First-principles data

With DFT (r2SCAN), we obtain for a Zn atom (with a share of the trapped electrons; neighbours O at 1.95, 2.02 and 2.27 Å; nearest metal In at 2.60 Å; 3.53 Å from the defect) at interstitial H (charge -1; as a hydroxyl; nearest metals Zn at 2.4 Å, Zn at 2.5 Å, Zn at 2.6 Å, Ga at 2.6 Å and Zn at 3.0 Å) in a-InGaZnO (In:Ga:Zn = 1:3:6) (remark: a learned potential made the glass; metals trap two of the electrons, and in HSE06 such forms are almost never as stable as charge +1; includes a lasting rearrangement of the glass) an increase in s-electron count within the atomic sphere relative to the same atom without the defect of 0.07. With r2SCAN with semicore states, we obtain for a Ga atom (bonded to 4 O at 1.83 to 1.87 Å) (the lower in coupling of 2 such) in indium gallium oxide (amorphous, 1 In per 1 Ga) (quenched structure 3, no defects) (remark: such values missed their lab check; a learned potential made the glass) a ⁷¹Ga NMR quadrupolar coupling parameter C_Q of -3.9 MHz. With CCSD(T)//ωB97X-D3(BJ), we obtain for the vapor-phase oxidative addition (OA) step W(CO)$_5$ + H$_2$O → WH(OH)(CO)$_5$ (remark: the same calculation in ωB97M-V missed its lab check on transition metals' reaction enthalpies) a reaction enthalpy ΔH$_r$ (298 K) of -23.0 kJ/mol. With rev-vdW-DF2 on r2SCAN+rVV10 geometries, we obtain for one Y atom on free-standing pristine monolayer 1T-PtSe2 (remark: not checked against measurements; may not be converged; a trap on the path costs more to leave) a barrier to cross the sheet from its landing position of 0.54 eV.